Calculated properties

## B2 PdAl in No. 221
r2SCAN results
lattice constant a: 3.052 Å
experiment: a = 3.036 Å (β)